Within r2SCAN+U+rVV10, V2O5 in Pnma is found to have a density of 3.55 g/cm³ and an energy above competing phases of 24 meV/atom. In experiments on V2O5 (orthorhombic, Pmmn), the density is 3.36 g/cm³.

NF3·3HF in R-3 was studied in r2SCAN+rVV10, where its density equals 1.96 g/cm³, its energy above competing phases equals 18 meV/atom and its cohesive energy equals 2.93 eV/atom.

Pb3(AsO4)2 in C2/c (spin polarization neglected) was studied in r²SCAN, where its density equals 7.45 g/cm³ and its cohesive energy equals 4.29 eV/atom. As measured, Pb3(AsO4)2 (phase not stated) has a density of 7.8 g/cm³ (given as specific gravity).

Ni2GaGe in Fm-3m was studied in r²SCAN, where its density equals 8.86 g/cm³, its energy above competing phases equals 162 meV/atom, its cohesive energy equals 4.18 eV/atom and its states at Fermi level equals 0.34 per eV per atom.

Within r2SCAN+rVV10, Ba6Y17InO32 in Pm is found to have a density of 5.79 g/cm³, an energy above competing phases of 45 meV/atom and a cohesive energy of 6.83 eV/atom.

TaB2 in R-3m was studied in GGA-PBEsol, where its density equals 11.88 g/cm³ and its states at Fermi level equals 0.20 per eV per atom. Experiment gives TaB2 (P6/mmm) a density of 12.58 g/cm³.

SrRu2Rh2B4 in P-4 was studied in r2SCANh, where its density equals 7.92 g/cm³ and its energy above competing phases equals 52 meV/atom.

Within r²SCAN, RuSi2 in Cmce is found to have a density of 6.25 g/cm³, an energy above competing phases of -46 meV/atom and a cohesive energy of 5.77 eV/atom.

Y4C3 in I-43d was studied in r²SCAN, where its density equals 5.32 g/cm³ and its cohesive energy equals 6.01 eV/atom.

Within r2SCAN+U+rVV10, LuCuO3 in Pnma is found to have a density of 9.18 g/cm³ and an energy above competing phases of 59 meV/atom.

wolframite-type MgWO4 in P2/c was studied in r2SCAN+U, where its density equals 6.89 g/cm³ and its energy above competing phases equals -100 meV/atom. Experiment gives MgWO4 (P2/c) a density of 6.89 g/cm³.

Within r2SCAN+rVV10, In4Ge4Si4AsP3 in P2_1 is found to have a density of 4.57 g/cm³, an energy above competing phases of 27 meV/atom and a cohesive energy of 3.89 eV/atom.

GaSb in Pbam was studied in r2SCAN+rVV10, where its density equals 5.47 g/cm³, its energy above competing phases equals 54 meV/atom and its cohesive energy equals 3.07 eV/atom. In the lab, GaSb (F-43m) shows a density of 5.62 g/cm³ (298 K) and a cohesive energy of 587 kJ/mol (heats of formation).

TiWSi4 in P4/mmm was studied in GGA-PBEsol, where its density equals 7.01 g/cm³, its energy above competing phases equals 80 meV/atom and its states at Fermi level equals 0.32 per eV per atom.

Cs3MnO3 in P-1 was studied in r2SCAN+U, where its density equals 5.02 g/cm³ and its energy above competing phases equals -37 meV/atom.

Within r²SCAN, WBO4 in Amm2 is found to have a density of 7.41 g/cm³, an energy above competing phases of 126 meV/atom and a cohesive energy of 6.50 eV/atom.

Within r²SCAN, CoPdH2 in C2/m is found to have a density of 8.38 g/cm³, an energy above competing phases of 84 meV/atom, a cohesive energy of 3.34 eV/atom and a states at Fermi level of 0.22 per eV per atom.

PbBiAsF2 in R3m was studied in rev-vdW-DF2, where its density equals 7.59 g/cm³ and its energy above competing phases equals 72 meV/atom.

Within r²SCAN, FeCo4Al3 in P4/mmm is found to have a density of 6.79 g/cm³, an energy above competing phases of 21 meV/atom, a cohesive energy of 4.74 eV/atom and a states at Fermi level of 0.23 per eV per atom.

Within r²SCAN, HfZrRuPtSnTe in Pmm2 is found to have a density of 10.59 g/cm³, an energy above competing phases of 116 meV/atom and a cohesive energy of 5.80 eV/atom.

ReRuOsB6 in Ama2 was studied in r²SCAN, where its density equals 11.17 g/cm³, its energy above competing phases equals 5 meV/atom, its cohesive energy equals 6.92 eV/atom and its states at Fermi level equals 0.19 per eV per atom.

Within r²SCAN, MgHf3CN3 in Pm-3m is found to have a density of 11.04 g/cm³, an energy above competing phases of -22 meV/atom, a cohesive energy of 6.99 eV/atom and a states at Fermi level of 0.11 per eV per atom.

Zn2AuGaTe4 in I-42m was studied in r²SCAN, where its density equals 6.44 g/cm³, its energy above competing phases equals 21 meV/atom and its cohesive energy equals 2.70 eV/atom.

Within r²SCAN, inverse spinel MgIn2O4 in Imma is found to have a density of 6.02 g/cm³, an energy above competing phases of 33 meV/atom and a cohesive energy of 4.69 eV/atom.

NaMg2B6C6 in P-31m was studied in r²SCAN, where its density equals 2.20 g/cm³, its energy above competing phases equals 93 meV/atom, its cohesive energy equals 5.94 eV/atom and its states at Fermi level equals 0.20 per eV per atom.

Ge5P12Se5 in Pm was studied in r2SCAN+rVV10, where its density equals 3.86 g/cm³ and its cohesive energy equals 3.55 eV/atom.

Within r2SCAN+rVV10, Pd3Te4 in R-3m is found to have a density of 8.46 g/cm³, an energy above competing phases of 32 meV/atom, a cohesive energy of 3.67 eV/atom and a states at Fermi level of 0.38 per eV per atom.

TlBO2 in R-3 was studied in r2SCAN+rVV10, where its density equals 6.56 g/cm³, its energy above competing phases equals 33 meV/atom and its cohesive energy equals 5.54 eV/atom.

Hf3S4 in Cmmm was studied in r²SCAN, where its density equals 8.33 g/cm³, its energy above competing phases equals 98 meV/atom, its cohesive energy equals 6.09 eV/atom and its states at Fermi level equals 0.40 per eV per atom.

Within r²SCAN, ScZr2 in P6_3/mmc is found to have a density of 5.28 g/cm³, a cohesive energy of 5.12 eV/atom and a states at Fermi level of 1.167 per eV per atom.

BaNi2P8 in I4/mmm was studied in r²SCAN, where its density equals 3.94 g/cm³, its energy above competing phases equals 197 meV/atom, its cohesive energy equals 3.85 eV/atom and its states at Fermi level equals 0.70 per eV per atom.

Within r²SCAN, Sc4Mo5C9 in P-6m2 is found to have a density of 6.45 g/cm³, an energy above competing phases of 10 meV/atom and a states at Fermi level of 0.36 per eV per atom.